When a neutral O vacancy (site 7 of 8) in ZrTiGe2O8 (Cm) (36-atom cell) is calculated with HSE06, the calculated largest energy gap near the Fermi level is 3.154 eV and the calculated E_gap (HOMO-LUMO) is 3.154 eV.
When BiAlO3 (P4mm, no. 99) is calculated with HSE06, the calculated largest energy gap near the Fermi level is 2.967 eV and the calculated E_gap (HOMO-LUMO) is 2.967 eV.
We ran r²SCAN on La_Zr in cubic BaZrO3 (Pm-3m, no. 221) (1 in 8) and found that its calculated largest energy gap near the Fermi level is 3.489 eV and its calculated E_gap (HOMO-LUMO) is 0.000 eV. Measurements on undoped BaZrO3 (cubic perovskite, Pm-3m) find a band gap of 5.33 eV.
When Si_Al in monoclinic Na3AlF6 (1 in 4) is calculated with HSE06, the calculated largest energy gap near the Fermi level is 8.497 eV and the calculated E_gap (HOMO-LUMO) is 0.000 eV.